Calculated properties

We ran r²SCAN+U shifted to the HSE06 gap on Ra2MnF6 in P-3m1 and found that its E_onset (direct absorption, α = 1/μm) is 6.48 eV, its computed excess of the optical onset over the energy gap is 1.08 eV, its E_onset (direct absorption, α = 10/μm) is 8.83 eV, its α at 589 nm (direct transitions only) is 0.00 per μm and its ideal solar conversion efficiency of a 0.5 micron thick PV cell without phonon-assisted absorption is 0.0 %.
When C30H20Co2N6O8 in P-1 is calculated with r²SCAN+rVV10 shifted to the HSE06 gap, the E_onset (direct absorption, α = 1/μm) is 3.25 eV, the computed excess of the optical onset over the energy gap is 0.01 eV, the E_onset (direct absorption, α = 10/μm) is 3.41 eV, the α at 589 nm (direct transitions only) is 0.00 per μm and the ideal solar conversion efficiency of a 0.5 micron thick PV cell without phonon-assisted absorption is 1.7 %.
We ran r²SCAN shifted to the HSE06 gap on YScO2(O2) in Cm and found that its E_onset (direct absorption, α = 1/μm) is 5.66 eV, its computed excess of the optical onset over the energy gap is 0.21 eV, its E_onset (direct absorption, α = 10/μm) is 6.10 eV, its α at 589 nm (direct transitions only) is 0.00 per μm and its ideal solar conversion efficiency of a 0.5 micron thick PV cell without phonon-assisted absorption is 0.0 %.
When lithium metaniobate (LiNbO3) in P4mm is calculated with r²SCAN shifted to the HSE06 gap, the E_onset (direct absorption, α = 1/μm) is 4.17 eV, the computed excess of the optical onset over the energy gap is 0.73 eV, the E_onset (direct absorption, α = 10/μm) is 5.21 eV, the α at 589 nm (direct transitions only) is 0.00 per μm and the ideal solar conversion efficiency of a 0.5 micron thick PV cell without phonon-assisted absorption is 0.0 %.
We ran r²SCAN+rVV10 shifted to the HSE06 gap on CeHBr2 in R3m and found that its E_onset (direct absorption, α = 1/μm) is 4.25 eV, its computed excess of the optical onset over the energy gap is 0.08 eV, its E_onset (direct absorption, α = 10/μm) is 6.85 eV, its α at 589 nm (direct transitions only) is 0.00 per μm and its ideal solar conversion efficiency of a 0.5 micron thick PV cell without phonon-assisted absorption is 0.0 %.
We ran r²SCAN+rVV10 shifted to the HSE06 gap on ErIBr2 in C2/m (remark: 4f levels left out) and found that its E_onset (direct absorption, α = 1/μm) is 4.62 eV, its computed excess of the optical onset over the energy gap is 0.38 eV, its E_onset (direct absorption, α = 10/μm) is 4.75 eV, its α at 589 nm (direct transitions only) is 0.00 per μm and its ideal solar conversion efficiency of a 0.5 micron thick PV cell without phonon-assisted absorption is 0.0 %.
When the rubidium potassium cobalt fluoride Rb2KCo2F7 in Imm2 is calculated with r²SCAN+U shifted to the HSE06 gap, the E_onset (direct absorption, α = 1/μm) is 6.13 eV, the computed excess of the optical onset over the energy gap is 1.01 eV, the E_onset (direct absorption, α = 10/μm) is 7.22 eV, the α at 589 nm (direct transitions only) is 0.00 per μm and the ideal solar conversion efficiency of a 0.5 micron thick PV cell without phonon-assisted absorption is 0.0 %.
We ran r²SCAN shifted to the HSE06 gap on the lithium samarium yttrium sulfide Li4SmY3S8 in R-3m (remark: 4f levels left out) and found that its E_onset (direct absorption, α = 1/μm) is 3.79 eV, its computed excess of the optical onset over the energy gap is 0.95 eV, its E_onset (direct absorption, α = 10/μm) is 3.86 eV, its α at 589 nm (direct transitions only) is 0.00 per μm and its ideal solar conversion efficiency of a 0.5 micron thick PV cell without phonon-assisted absorption is 0.6 %.
When zirconium chloronitride (ZrNCl) in R-3m is calculated with r²SCAN+rVV10 shifted to the HSE06 gap, the E_onset (direct absorption, α = 1/μm) is 3.82 eV, the computed excess of the optical onset over the energy gap is 1.09 eV, the E_onset (direct absorption, α = 10/μm) is 4.04 eV, the α at 589 nm (direct transitions only) is 0.00 per μm and the ideal solar conversion efficiency of a 0.5 micron thick PV cell without phonon-assisted absorption is 0.7 %.
We ran r²SCAN+U shifted to the HSE06 gap on NH4FeMo2O8 in Pnma and found that its E_onset (direct absorption, α = 1/μm) is 3.94 eV, its computed excess of the optical onset over the energy gap is 0.11 eV, its E_onset (direct absorption, α = 10/μm) is 4.23 eV, its α at 589 nm (direct transitions only) is 0.00 per μm and its ideal solar conversion efficiency of a 0.5 micron thick PV cell without phonon-assisted absorption is 0.1 %.
When the francium radium uranium oxide Fr2RaU2O7 in I4/mmm is calculated with r²SCAN+U shifted to the HSE06 gap, the E_onset (direct absorption, α = 1/μm) is 5.06 eV, the computed excess of the optical onset over the energy gap is 1.31 eV, the E_onset (direct absorption, α = 10/μm) is 5.28 eV, the α at 589 nm (direct transitions only) is 0.00 per μm and the ideal solar conversion efficiency of a 0.5 micron thick PV cell without phonon-assisted absorption is 0.1 %.
We ran r²SCAN+rVV10 shifted to the HSE06 gap on C4H18B12 in C2/c and found that its E_onset (direct absorption, α = 1/μm) is 5.12 eV, its computed excess of the optical onset over the energy gap is 0.07 eV, its E_onset (direct absorption, α = 10/μm) is 5.14 eV, its α at 589 nm (direct transitions only) is 0.00 per μm and its ideal solar conversion efficiency of a 0.5 micron thick PV cell without phonon-assisted absorption is 0.0 %.
We ran r²SCAN shifted to the HSE06 gap on NaV2AsO8 in C2/m and found that its E_onset (direct absorption, α = 1/μm) is 4.34 eV, its computed excess of the optical onset over the energy gap is 0.35 eV, its E_onset (direct absorption, α = 10/μm) is 4.82 eV, its α at 589 nm (direct transitions only) is 0.00 per μm and its ideal solar conversion efficiency of a 0.5 micron thick PV cell without phonon-assisted absorption is 0.0 %.
When the potassium aluminum telluride K3AlTe3 in P2_1/c is calculated with r²SCAN+rVV10 shifted to the HSE06 gap, the E_onset (direct absorption, α = 1/μm) is 3.33 eV, the computed excess of the optical onset over the energy gap is 0.36 eV, the E_onset (direct absorption, α = 10/μm) is 3.72 eV, the α at 589 nm (direct transitions only) is 0.00 per μm and the ideal solar conversion efficiency of a 0.5 micron thick PV cell without phonon-assisted absorption is 2.0 %.
We ran r²SCAN+U+rVV10 shifted to the HSE06 gap on potassium tetrachlorochromate(II) (K2CrCl4) in P4/mmm and found that its E_onset (direct absorption, α = 1/μm) is 5.46 eV, its computed excess of the optical onset over the energy gap is 0.72 eV, its E_onset (direct absorption, α = 10/μm) is 5.50 eV, its α at 589 nm (direct transitions only) is 0.00 per μm and its ideal solar conversion efficiency of a 0.5 micron thick PV cell without phonon-assisted absorption is 0.0 %.
When C5H5NICl in P-1 is calculated with r²SCAN+rVV10 shifted to the HSE06 gap, the E_onset (direct absorption, α = 1/μm) is 3.03 eV, the computed excess of the optical onset over the energy gap is 0.10 eV, the E_onset (direct absorption, α = 10/μm) is 3.29 eV, the α at 589 nm (direct transitions only) is 0.00 per μm and the ideal solar conversion efficiency of a 0.5 micron thick PV cell without phonon-assisted absorption is 4.4 %.
We ran r²SCAN shifted to the HSE06 gap on the cesium thallium zinc fluoride CsTlZnF6 in Imma and found that its E_onset (direct absorption, α = 1/μm) is 4.44 eV, its computed excess of the optical onset over the energy gap is 0.76 eV, its E_onset (direct absorption, α = 10/μm) is 5.38 eV, its α at 589 nm (direct transitions only) is 0.00 per μm and its ideal solar conversion efficiency of a 0.5 micron thick PV cell without phonon-assisted absorption is 0.0 %.
We ran r²SCAN+rVV10 shifted to the HSE06 gap on KNa2BS3 in Pmmn and found that its E_onset (direct absorption, α = 1/μm) is 4.36 eV, its computed excess of the optical onset over the energy gap is 0.83 eV, its E_onset (direct absorption, α = 10/μm) is 4.61 eV, its α at 589 nm (direct transitions only) is 0.00 per μm and its ideal solar conversion efficiency of a 0.5 micron thick PV cell without phonon-assisted absorption is 0.0 %.
When K2GeCl4F2 in C2/m is calculated with r²SCAN shifted to the HSE06 gap, the E_onset (direct absorption, α = 1/μm) is 5.27 eV, the computed excess of the optical onset over the energy gap is 0.70 eV, the E_onset (direct absorption, α = 10/μm) is 5.74 eV, the α at 589 nm (direct transitions only) is 0.00 per μm and the ideal solar conversion efficiency of a 0.5 micron thick PV cell without phonon-assisted absorption is 0.0 %.
When the potassium scandium chromium bromide KScCrBr6 in C2/c is calculated with r²SCAN+U+rVV10 shifted to the HSE06 gap, the E_onset (direct absorption, α = 1/μm) is 2.96 eV, the computed excess of the optical onset over the energy gap is 0.07 eV, the E_onset (direct absorption, α = 10/μm) is 5.09 eV, the α at 589 nm (direct transitions only) is 0.00 per μm and the ideal solar conversion efficiency of a 0.5 micron thick PV cell without phonon-assisted absorption is 1.9 %.
When Sc2(SeO3)(SeO4)(TeO3) in P2_1/c is calculated with r²SCAN shifted to the HSE06 gap, the E_onset (direct absorption, α = 1/μm) is 5.46 eV, the computed excess of the optical onset over the energy gap is 0.08 eV, the E_onset (direct absorption, α = 10/μm) is 5.79 eV, the α at 589 nm (direct transitions only) is 0.00 per μm and the ideal solar conversion efficiency of a 0.5 micron thick PV cell without phonon-assisted absorption is 0.0 %.
When C12H15NOS in P-1 is calculated with r²SCAN+rVV10 shifted to the HSE06 gap, the E_onset (direct absorption, α = 1/μm) is 3.32 eV, the computed excess of the optical onset over the energy gap is 0.05 eV, the E_onset (direct absorption, α = 10/μm) is 3.35 eV, the α at 589 nm (direct transitions only) is 0.00 per μm and the ideal solar conversion efficiency of a 0.5 micron thick PV cell without phonon-assisted absorption is 2.1 %.
We ran r²SCAN+rVV10 shifted to the HSE06 gap on GdAtCl2 in C2/m and found that its E_onset (direct absorption, α = 1/μm) is 4.12 eV, its computed excess of the optical onset over the energy gap is 0.28 eV, its E_onset (direct absorption, α = 10/μm) is 5.03 eV, its α at 589 nm (direct transitions only) is 0.00 per μm and its ideal solar conversion efficiency of a 0.5 micron thick PV cell without phonon-assisted absorption is 0.0 %.
We ran r²SCAN+U shifted to the HSE06 gap on the magnesium zinc vanadium oxide MgZnV4O10 in Amm2 and found that its E_onset (direct absorption, α = 1/μm) is 3.69 eV, its computed excess of the optical onset over the energy gap is 0.12 eV, its E_onset (direct absorption, α = 10/μm) is 4.13 eV, its α at 589 nm (direct transitions only) is 0.00 per μm and its ideal solar conversion efficiency of a 0.5 micron thick PV cell without phonon-assisted absorption is 0.6 %.